First-principles data

[optB88-vdW//r²SCAN+rVV10] bare TiN(100) slab, Mo(CO)6 adsorbed on a full inhibitor layer of 1-hexyne (bound by BuCCH → C6H9* + ½ H2; 5.6 per nm²), A = 1.78 nm² per cell (remark: not checked against measurements; its electronic state is in doubt): molecular E_ads, negative for exothermic adsorption = -0.45 eV
[r²SCAN+rVV10] Ru(0001) (clean surface), reaction Ru(EtCp)2 → C14H17Ru* + H* (by C-H scission; Ru(EtCp)2 = bis(ethylcyclopentadienyl)ruthenium) at a full inhibitor layer of p-toluidine (bound by toluidine → C7H8N* + ½ H2; 1.9 per nm²), less one molecule per cell,, A = 1.57 nm² per cell (remark: not checked against measurements): reaction energy from the separated reactants to the adsorbed products = -2.17 eV
[transition-state theory on r²SCAN+rVV10] methylated amorphous SiO2 with 2.8 Si-CH3/nm² and 1.4 OH/nm² (model of SiOCH), reaction O-H* + Ru(EtCp)(dmpd) → O-Ru(dmpd)* + EtCpH (Ru(EtCp)(dmpd) = (2,4-dimethylpentadienyl)(ethylcyclopentadienyl)ruthenium), 1.45 nm² surface unit cell, gas-phase pressure of 10 Pa (remark: this method missed its lab check on sticking probabilities; one patch of a glass that a learned potential made; the slab may have a lower form): log10 of the attempt frequency for reaction from the adsorbed state in s⁻¹ at 250 °C = 12.5, log10 of the rate constant from the adsorbed state in s⁻¹ at 250 °C = -4.6
[rev-vdW-DF2//r²SCAN+rVV10] Cu(111) (clean surface), reaction C8H18O3P* + H2 → OctPO3H2 + H* at a full inhibitor layer of octylphosphonic acid (bound by OctPO3H2 → PC8H18O3* + ½ H2; 5.4 per nm²), A = 1.48 nm² per cell (remark: r2SCAN+rVV10 missed its lab check on layers' densities and losses; other bonds change too): reaction energy to the fully separated products, referenced to the separated reactants = 1.17 eV, energy of desorption of the volatile product = 0.79 eV
[transition-state theory on ωB97M-V//r²SCAN+rVV10] aminated monoclinic HfO2(001), with 3.8 bridging NH2 and 3.8 bridging OH per nm², reaction Ru(EtCp)2 → Ru(EtCp)* + EtCp* (Ru(EtCp)2 = bis(ethylcyclopentadienyl)ruthenium), 1.06 nm² cell, gas at 10 Pa (remark: r2SCAN+rVV10 missed its lab check on sticking probabilities; a lower path may exist; crowded by its periodic images; the product can fall back, so it assumes a further step that takes 1 s; the slab has a lower form; with estimated vibrations): lg(r_net / s⁻¹) per site, competing pathways excluded, T = 150 °C = -36.5, lg(r_net / s⁻¹) per site, competing pathways excluded, T = 250 °C = -32.2, lg(r_net / s⁻¹) per site, competing pathways excluded, T = 350 °C = -29.2, lg(r_net / s⁻¹) per site, competing pathways excluded, T = 450 °C = -27.1
[RPBE//r²SCAN+rVV10] bare W(110), reaction Ru(acac)3 → C15H20O6Ru* + H* (by C-H scission; Ru(acac)3 = tris(acetylacetonato)ruthenium), 1.48 nm² cell (remark: r2SCAN+rVV10 missed its lab check on barriers; a lower path may exist; crowded by its periodic images; the adsorbed molecule has a nearly broken bond): ΔE‡ (from the adsorbed state) = 1.51 eV
[transition-state theory on HSE06-D3(BJ)//r²SCAN+rVV10] a-Si3N4 surface bearing 4.3 NH2 groups and 4.3 NH groups per nm², tris(acetylacetonato)iridium adsorbed, A = 2.33 nm² per cell (remark: not checked against measurements; one patch of a glass that a learned potential made; the slab has a lower form): k_B T² d ln k_des/dT for molecular desorption at 250 °C = 1.13 eV, log10 of the rate coefficient for molecular desorption in s⁻¹ at 150 °C = 5.8, log10 of the rate coefficient for molecular desorption in s⁻¹ at 250 °C = 8.4, log10 of the rate coefficient for molecular desorption in s⁻¹ at 350 °C = 10.1, log10 of the rate coefficient for molecular desorption in s⁻¹ at 450 °C = 11.3
[transition-state theory on rev-vdW-DF2//r²SCAN+rVV10] amorphous WO3 with 4.1 OH per nm² (a model of tungsten's native oxide), carrying the product of O-H* + Ru(EtCp)(dmpd) → O-Ru(EtCp)* + Hdmpd, reaction Ru(EtCp)* + H2 → RuH* + EtCpH, 1.46 nm² surface unit cell, gas-phase pressure of 10 Pa (remark: not checked against measurements; a structure isn't fully relaxed; one patch of a glass that a learned potential made; the precursor's own reaction is doubtful; with estimated vibrations): Arrhenius activation energy of the gaseous product's desorption step, 250 °C = 3.38 eV, common logarithm of k_des in s⁻¹ for the volatile product at 250 °C = -13.6
[transition-state theory on ωB97M-V//r²SCAN+rVV10] bare amorphous Al2O3 substrate, tricarbonyl(trimethylenemethane)ruthenium adsorbed, A = 1.11 nm² per cell (remark: not checked against measurements; one patch of a glass that a learned potential made; the adsorbed molecule has a nearly broken bond): k_B T² d ln k_des/dT for molecular desorption at 250 °C = 1.26 eV, log10 of the rate coefficient for molecular desorption in s⁻¹ at 150 °C = 3.0, log10 of the rate coefficient for molecular desorption in s⁻¹ at 250 °C = 6.0, log10 of the rate coefficient for molecular desorption in s⁻¹ at 350 °C = 7.9, log10 of the rate coefficient for molecular desorption in s⁻¹ at 450 °C = 9.3